Crystal  Symmetry  Case  Functional  Remark  Result
zinc-blende InP  F-43m  tungsten-on-indium substitution (W_In), charge state +1, 2 unpaired electrons, free-carrier scattering neglected  PBEsol (partly with r²SCAN force constants) + T-matrix and Boltzmann transport  the same calculation in r2SCAN missed its lab check on dopants that give free carriers; the defect's scattering is probably a little low; leaves out scattering by the defect's spin or reorientation  threshold defect concentration (lowering the lattice thermal conductivity at 300 K by 10%) 7.6e+18 cm⁻³; threshold defect concentration (lowering the lattice thermal conductivity at 300 K by 50%) 1.1e+20 cm⁻³
3C-SiC  -  arsenic-on-silicon substitution (As_Si), defect charge +1, carrier-phonon scattering not included  HSE06 (partly with r²SCAN force constants) + T-matrix and Boltzmann transport  the same calculation in r2SCAN missed its lab check on dopants that give free carriers; the defect's scattering is probably a little low; may not be converged in the phonon mesh  threshold defect concentration (lowering the lattice thermal conductivity at 300 K by 10%) 5.5e+18 cm⁻³; threshold defect concentration (lowering the lattice thermal conductivity at 300 K by 50%) 1.1e+20 cm⁻³
diamond (C)  -  substitutional vanadium dopant, defect charge +1, V in a relaxed off-site position, scattering by free carriers excluded  HSE06 (partly with r²SCAN force constants) + T-matrix and Boltzmann transport  the same calculation in r2SCAN missed its lab check on dopants that give free carriers; from a small supercell, whose images affect the defect strongly  threshold defect concentration (lowering the lattice thermal conductivity at 300 K by 10%) 1.2e+18 cm⁻³; threshold defect concentration (lowering the lattice thermal conductivity at 300 K by 50%) 1.9e+19 cm⁻³
bixbyite In2O3  -  carbon-on-oxygen substitution (C_O), -1 charge state with 1 unpaired e⁻, excluding scattering by free carriers  PBEsol (partly with r²SCAN force constants) + T-matrix and Boltzmann transport  the same calculation in r2SCAN missed its lab check on dopants that give free carriers; the defect's scattering is probably a little low; leaves out scattering by the defect's spin or reorientation; the change in the bonds probably reaches beyond the atoms calculated  threshold defect concentration (lowering the lattice thermal conductivity at 300 K by 10%) 8.8e+19 cm⁻³
beta-Ga2O3  -  zirconium-on-gallium substitution (Zr_Ga), octahedrally coordinated Ga site, q = +1, without phonon-carrier scattering, orientation-averaged  PBEsol (partly with r²SCAN force constants) + T-matrix and Boltzmann transport  the same calculation in r2SCAN missed its lab check on dopants that give free carriers; the defect's scattering is probably a little low  threshold defect concentration (lowering the lattice thermal conductivity at 300 K by 10%) 6.1e+19 cm⁻³
α-Al2O3  R-3c  hydrogen at an interstitial site (H_i), -1 charge state, excluding phonon scattering by free carriers, isotropic average  HSE06 (partly with r²SCAN force constants) + T-matrix and Boltzmann transport  the same calculation in r2SCAN missed its lab check on dopants that give free carriers; the defect's scattering is probably a little low  threshold defect concentration (lowering the lattice thermal conductivity at 300 K by 10%) 6.6e+19 cm⁻³
wurtzite AlN  P63mc  interstitial Zn, neutral, averaged over directions  PBEsol (partly with r²SCAN force constants) + T-matrix and Boltzmann transport  the same calculation in r2SCAN missed its lab check  threshold defect concentration (lowering the lattice thermal conductivity at 300 K by 10%) 2.8e+18 cm⁻³; threshold defect concentration (lowering the lattice thermal conductivity at 300 K by 50%) 3.8e+19 cm⁻³
wurtzite GaN  P63mc  platinum-on-gallium substitution (Pt_Ga), uncharged, 3 unpaired electrons per defect, mean over crystal directions  HSE06 (partly with r²SCAN force constants) + T-matrix and Boltzmann transport  the same calculation in r2SCAN missed its lab check; leaves out scattering by the defect's spin or reorientation  threshold defect concentration (lowering the lattice thermal conductivity at 300 K by 10%) 2.4e+18 cm⁻³; threshold defect concentration (lowering the lattice thermal conductivity at 300 K by 50%) 5.8e+19 cm⁻³
3C-GaP  -  sodium-on-gallium substitution (Na_Ga), defect charge -2, carrier-phonon scattering not included  r²SCAN + T-matrix and Boltzmann transport  this method missed its lab check on dopants that give free carriers; the defect's scattering is probably a little low  threshold defect concentration (lowering the lattice thermal conductivity at 300 K by 10%) 1.1e+18 cm⁻³; threshold defect concentration (lowering the lattice thermal conductivity at 300 K by 50%) 2.6e+19 cm⁻³
BN  F-43m  oxygen at an interstitial site (O_i), charge-neutral  HSE06 (partly with r²SCAN force constants) + T-matrix and Boltzmann transport  the same calculation in r2SCAN missed its lab check; from a small supercell, whose images affect the defect strongly  threshold defect concentration (lowering the lattice thermal conductivity at 300 K by 10%) 6.4e+18 cm⁻³; threshold defect concentration (lowering the lattice thermal conductivity at 300 K by 50%) 1e+20 cm⁻³
cubic BAs  F-43m  Mo on B's site, charge +1, 2 unpaired electrons, no free-carrier scattering  PBEsol (partly with r²SCAN force constants) + T-matrix and Boltzmann transport  the same calculation in r2SCAN missed its lab check on dopants that give free carriers; leaves out scattering by the defect's spin or reorientation; from a small supercell, whose images affect the defect strongly  threshold defect concentration (lowering the lattice thermal conductivity at 300 K by 10%) 4.6e+17 cm⁻³; threshold defect concentration (lowering the lattice thermal conductivity at 300 K by 50%) 4.9e+18 cm⁻³
MgO  Fm-3m  vacancy on the O sublattice, defect charge +2, carrier-phonon scattering not included  PBEsol (partly with r²SCAN force constants) + T-matrix and Boltzmann transport  the same calculation in r2SCAN missed its lab check on dopants that give free carriers; the defect's scattering is probably a little low; a lower structure may have been missed; this charge state may not be the stable one  threshold defect concentration (lowering the lattice thermal conductivity at 300 K by 10%) 3.4e+19 cm⁻³; threshold defect concentration (lowering the lattice thermal conductivity at 300 K by 50%) 5e+20 cm⁻³